Computed values

r²SCAN+rVV10 gives (Mg, W) co-doped monoclinic Hf0.5Zr0.5O2 (P21/c) with 3.12% Mg and 3.12% W on the cation sites (stress-free, one quasi-random Hf15Zr15MgWO64 cell) a monoclinic angle of 99.1 degrees and a volume per cation site of 34.44 Å³. r²SCAN+rVV10 predicts that monoclinic (P21/c) ZrO2 with La on 6.25% of the cation sites and compensating vacancies on 1.56% of the O sites, with the dopants filling adjacent cation planes in turn, normal to the polar phase's b axis (stress-free, Zr30La2O63 cell) has a monoclinic angle of 98.4 degrees and a volume per cation site of 35.50 Å³.